{"compound": "InAlY₄N₆", "space_group": "Pmmm", "system": "SL with (m, n) = (1, 1)", "method": "LDA", "remark": "doubtful: it includes the strain energy of another functional's geometry", "heat of formation [eV/atom]": -1.5}
{"compound": "WSSe", "system": "2D sheet, 2L, θ = 180°, S atop Se", "method": "PBE+D3(BJ)", "remark": "doubtful", "EA [eV]": 3.3}
{"compound": "MoWSe₂TeS", "space_group": "P3m1", "system": "SL with (m, n) = (2, 2)", "method": "LDA", "remark": "doubtful: the gap is so narrow that the bands may be crossed or inverted", "theoretical band gap [eV]": 0.0}
{"compound": "SnVSe₂S₂", "space_group": "P2/m", "system": "SL with (m, n) = (2, 2)", "method": "PBE+D3(BJ)", "heat of formation [eV/atom]": -0.5}
{"compound": "In₂SeS", "system": "2D sheet", "method": "PBE+D3(BJ)", "theoretical band gap [eV]": 1.7}
{"compound": "SnS₂", "system": "2D sheet, bilayer, 0° twist, S over deeper-lying S", "method": "SevenNet-l3i5+D3(BJ) (machine-learned potential)", "adhesion energy between the two layers [J m⁻²]": 0.337}
{"compound": "Ta₂CuLiO₆", "space_group": "R3̄", "system": "SL with (m, n) = (2, 2)", "method": "GGA-PBEsol", "bulk modulus B0 [GPa]": 192}
{"compound": "SbBiSeTe2", "system": "sheet, two layers, parallel, Te over Te", "method": "r2SCAN+rVV10", "remark": "doubtful", "valence band maximum below the vacuum level [eV]": 5.2}
{"compound": "Ga₃P₂As", "space_group": "Cm", "method": "PBEsol+D3", "orientationally averaged effective hole mass (harmonic average) [m_0]": 0.193}
{"compound": "GaInPSb", "space_group": "P3m1", "method": "GGA-PBEsol", "heat of formation [eV/atom]": -0.1}
{"compound": "WTe2", "system": "sheet, two layers, parallel, Te over Te", "method": "rev-vdW-DF2", "EA [eV]": 3.8}
{"compound": "CoFe₆Mn", "space_group": "Amm2", "method": "GGA-PBEsol", "volume [Å³/atom]": 11}